Simulation summary

PBEsol run on FePtNi(11-20) surface (P3m1), 6.6 Å film finished: surface energy = 2.33 J/m2
PBE run on HfTa2Si6, (001)-oriented slab, about 13 Å thick ({0001} on the underlying hexagonal axes), with Sn for the outermost Si finished: computed band gap = 0.00 eV
PBEsol run on VNi2, (001)-oriented slab, about 8 Å thick, with Ag for the outermost Ni finished: density of states within about 0.2 eV of the Fermi level = 0.859 states/eV per atom
PBEsol run on ScAlTaVO8 (I-4) (remark: doubtful: the cell and its end members may not have kept one structure) finished: energy of mixing from Sc2TaVO8 and Al2TaVO8 in the I-4 structure = 66.66 meV/atom
LDA run on AgCuNiSn (Pmn21) finished: density of states within about 0.2 eV of the Fermi level = 0.449 states/eV per atom
LDA run on ordered Hg0.5Zn0.5Se0.5Te0.5(11-20) surface (P3m1), 6.4 Å film finished: surface energy = 0.31 J/m2
PBEsol run on ordered LiAl0.5Ga0.5Te2 (I-4) finished: volume = 29.5 Å³/atom
r2SCAN run on SnPtSe4 (P-3m1), Bi(Sn), 1 in 4 (remark: doubtful: it includes the strain energy of another functional's geometry) finished: substitution energy = 0.92 eV
PBEsol run on C14 NbFe2(10-10) surface, 8.1 Å film finished: net magnetic moment = 0.78 μB/atom
PET-MAD-S 1.6 (machine-learned potential) run on SnSi2Ge3(010) surface (Imm2), 18.2 Å film, hydrogen-capped finished: surface energy relative to the bulk and H2 molecules = 0.335 J/m²
r2SCAN run on W2MoN3(11-20) surface (P-6m2), 4.3 Å film finished: computed band gap = 0.00 eV
PBEsol run on CrF2(001) surface (P21/c), 4.7 Å film finished: work function = 4.86 eV
PBE run on NbSi2 (P3212), neutral N interstitial, 27-atom cell, Nb-rich finished: formation energy = 1.65 eV
MACE-MPA-0 (machine-learned potential) run on ordered Al1.5Ga0.5CO (Pm) (remark: doubtful: it includes the strain energy of another functional's geometry) finished: formation energy = -1.06 eV/atom
PBE run on MnCoPdNi(110) surface (Pmm2), 8.6 Å film finished: density of states within about 0.2 eV of the Fermi level = 0.951 states/eV per atom, spin polarisation near the Fermi level = -62.04 %, largest spin moment on one atom = 3.831 μB
r2SCAN run on vacancy-ordered double perovskite Cs2WCl6(110) surface, 10.7 Å film finished: work function = 4.24 eV